SrAuBi in P-6m2
functional: r2SCAN
density: 8.907 g/cm³
mean distance to the nearest neighbour: 3.052 Å
lattice constant a: 4.808 Å
lattice constant c: 4.596 Å
mean distance from the Au site to its 3 nearest neighbours: 2.776 Å

W2AlC in P63/mmc, No. 194
functional: r2SCAN
density: 12.83 g/cm³
mean distance to the nearest neighbour: 2.286 Å
lattice constant a: 2.980 Å
lattice constant c: 13.69 Å
mean distance from the W site to its 3 nearest neighbours: 2.123 Å

IrPt in P4/mmm, No. 123
functional: r2SCAN
density: 21.82 g/cm³
mean distance to the nearest neighbour: 2.746 Å
lattice constant a: 2.764 Å
lattice constant c: 3.860 Å
mean distance from the Pt site to its 12 nearest neighbours: 2.752 Å

Hg4BeS4Te in Imm2, No. 44
functional: r2SCAN
density: 7.097 g/cm³
mean distance to the nearest neighbour: 2.490 Å
lattice constant a: 4.063 Å
lattice constant b: 4.070 Å
lattice constant c: 30.20 Å
mean distance from the Be site to its 4 nearest neighbours: 2.250 Å

CdHgC4N4SeS3 in P1, No. 1
functional: r2SCAN
density: 3.322 g/cm³
mean distance to the nearest neighbour: 1.486 Å
lattice constant b: 8.508 Å
lattice constant c: 8.549 Å
mean distance from Se to its nearest neighbour: 1.797 Å
mean distance from S to its nearest neighbour: 1.635 Å

PbGe4SiN8 in R3m, No. 160
functional: r2SCAN
density: 7.208 g/cm³
mean distance to the nearest neighbour: 1.912 Å
lattice constant a: 5.893 Å
lattice constant c: 14.66 Å
mean distance from the Pb site to its 6 nearest neighbours: 2.175 Å

ZnCdOS in Cc, No. 9
functional: HSE06
density: 5.308 g/cm³
mean distance to the nearest neighbour: 2.133 Å
lattice constant a: 7.449 Å
lattice constant b: 7.468 Å
lattice constant c: 6.149 Å
β of the conventional cell: 124.3 °

BeInAlTe3Se in P1, No. 1
functional: PBEsol
density: 5.119 g/cm³
mean distance to the nearest neighbour: 2.414 Å
lattice constant a: 5.909 Å
lattice constant b: 5.919 Å
lattice constant c: 7.010 Å
mean distance from Se to its 3 nearest neighbours: 2.431 Å

Cs6OS2 in P-3m1, No. 164
functional: r2SCAN
density: 4.410 g/cm³
mean distance to the nearest neighbour: 2.990 Å
lattice constant a: 7.983 Å
lattice constant c: 5.987 Å
mean distance from the S site to its 12 nearest neighbours: 3.845 Å

ZrSn2Se4Te2 in P3m1, No. 156
functional: r²SCAN+D3(BJ)
density: 5.944 g/cm³
mean distance to the nearest neighbour: 2.760 Å
lattice constant a: 3.887 Å
lattice constant c: 19.21 Å
mean distance from the Sn site to its 6 nearest neighbours: 2.773 Å

MgSn2S3 in I4/mmm
functional: HSE06
density: 4.235 g/cm³
mean distance to the nearest neighbour: 2.571 Å
lattice constant a: 4.011 Å
lattice constant c: 17.45 Å
mean distance from the Mg site to its 6 nearest neighbours: 2.713 Å

Cu5NiSn3Sb3 in R3, No. 146
functional: r2SCAN
density: 8.152 g/cm³
mean distance to the nearest neighbour: 2.566 Å
lattice constant a: 7.150 Å
lattice constant c: 15.15 Å
mean distance from Ni to its 8 nearest neighbours: 2.612 Å
mean distance from Cu to its 8 nearest neighbours: 2.664 Å